Computed values

Calculations on the reaction HfCp2Me2 → Hf(C5H5)Me2* + C5H5* (HfCp2Me2 = bis(cyclopentadienyl)dimethylhafnium) on clean Cu(111) surface (0.88 nm² cell) with optB88-vdW//r2SCAN+rVV10 (remark: not checked against measurements) yield a reaction energy (from the separated reactants to the adsorbed products) of -0.53 eV.
With HSE06, we obtain for a Si dangling bond (Si₂Ge back-bonds) near the interface of HfO2/SiO2 with Si0.5Ge0.5(001) strained to the Si lattice (0.6 Å into the Si0.5Ge0.5 from interface 4, the lower (001) face of Si0.5Ge0.5 against SiO2, total charge 0, reaction: Si• + H2 → Si-H + H) (remark: one path at one site in one model; the released atom ends up bonded, not free; this method missed its lab check) an energy of the initial state relative to the neutral dangling bond alone and H2 in the gas of 0.33 eV and a reaction energy from separated reactants to separated products of 1.23 eV.